| crystal | symmetry | theory | result |
|---|---|---|---|
| RbMgMnCl6 | C2 | r2SCAN+U+rVV10 | absolute value of the nuclear quadrupole coupling constant of magnesium 3.49 MHz; highest NQR transition frequency for Mg 0.941 MHz; principal component of the electric field gradient at the manganese site -4.11 ×10²¹ V/m²; η of the EFG at Mn 0.03; absolute value of the nuclear quadrupole coupling constant of manganese 32.8 MHz; highest NQR transition frequency for Mn 9.84 MHz |
| LiAl2(OH)6Br | P63/mcm | r2SCAN+rVV10 | absolute value of the nuclear quadrupole coupling constant of aluminum 0.511 MHz; highest NQR transition frequency for Al 0.153 MHz; principal component of the electric field gradient at the oxygen site 12.0 ×10²¹ V/m²; η of the EFG at O 0.48; absolute value of the nuclear quadrupole coupling constant of oxygen 7.40 MHz; highest NQR transition frequency for O 2.13 MHz |
| Rb2TaBr5Cl | I4mm | DFT-HSE06 | calculated minimum direct band gap 1.36 eV |
| Li3HSe | Pm-3m | r2SCAN shifted to the HSE06 gap | refractive index in the long-wavelength limit 2.20; clamped-ion dielectric permittivity ε(∞) 4.84; refractive index at 589 nm 2.29; reciprocal dispersive power 19; E_onset (direct absorption, α = 1/μm) 4.99 eV; calculated E_onset − Eg 0.57 eV |
| BaCuF5 | C2/m | DFT-r2SCAN | absolute value of the nuclear quadrupole coupling constant of copper 53.1 MHz; highest NQR transition frequency for Cu 27.0 MHz |
| HfF4·3H2O | P21/c | r2SCAN+rVV10 | me* at 6° from a 2.5 m0; me* along b 12 m0; electron effective mass at 6° from c* 16 m0 |
| TiPtZn2 | F-43m | DFT-r2SCAN | N_3d(EF) of Ti in states/(eV·Ti atom) 1.06; N_5d(EF) of Pt in states/(eV·Pt atom) 0.16; N_3d(EF) of Zn in states/(eV·Zn atom) 0.011 |
| Ag2VF8 | C2/m | r2SCAN+rVV10 | logarithmic volume derivative of the magnetic moment 0.08; bulk modulus of elasticity 44.5 GPa |